Calculated properties

surface reaction BF(ads) → B(ads) + F(ads) on Ru(0001) by r2SCAN+rVV10//rev-vdW-DF2 (remark: the same calculation in rev-vdW-DF2 missed its lab check) -> E$_{a}$ from the adsorbed reactant 1.96 eV
the reaction SiBrCl* → SiCl* + Br* on Si/Ti-terminated C54-TiSi2(131) (axes a < b < c) by RPBE//rev-vdW-DF2 (remark: further bonds break past the saddle) -> E$_{a}$ from the adsorbed reactant 0.00 eV